Calculated properties

## diffusion of subsurface Si toward the Al-terminated Al3Ti(110) surface, 1.4 Si atoms/nm², from the most stable subsurface site within 2.15 Å of the surface to the most stable surface site
rev-vdW-DF2 results
remark: not checked against measurements; metastable, as a structure with a displaced host atom lies over 1 eV lower; the saddle leads to a state with a displaced host atom; not the effective barrier, as the route passes a lower minimum that would trap the atom
transition-state energy relative to the initial state, excluding zero-point energy: 0.14 eV

## outward diffusion of B at the Si-terminated hexagonal MoSi2(10-11) surface, 1.4 B atoms/nm², from its most stable site 2.15 to 4.3 Å deep to that up to 2.15 Å deep
BEEF-vdW on rescaled rev-vdW-DF2 geometries results
remark: not checked against measurements; the saddle leads to a state with a displaced host atom; not the effective barrier, as the route passes a lower minimum that would trap the atom
transition-state energy relative to the initial state, excluding zero-point energy: 0.66 eV

## migration of the Cl atom deeper into TaSi2 at its Si-terminated (10-12) surface, 1.0 Cl/nm², most stable site at depth ≤ 2.15 Å → most stable site at 2.15–4.3 Å depth
rev-vdW-DF2 results
remark: not checked against measurements; a host atom moved far off its site; metastable, as a structure with a displaced host atom lies over 1 eV lower; the saddle leads to a state with a displaced host atom; not the effective barrier, as the route passes a lower minimum that would trap the atom
transition-state energy relative to the initial state, excluding zero-point energy: 1.42 eV